DFT results

DFT-PBE run on Cu with 0.088% Zr, 150 nm grains and Σ5(310) boundaries finished: energy of the segregated relative to the unsegregated state = -1.80 eV
DFT-PBE run on 1% Cu-doped Ag with 200 nm grains and Σ5(310) GBs finished: energy of the segregated relative to the unsegregated state = -0.290 eV
DFT-PBE run on 0.08% Y-doped Al with 200 nm grains and Σ5(310) GBs finished: energy of the segregated relative to the unsegregated state = -1.41 eV
DFT-PBE run on Ag–Bi alloy (Bi content: 0.12%, crystallite size: 80 nm, grain boundary type: Σ5(100) twist) finished: energy of the segregated relative to the unsegregated state = -0.271 eV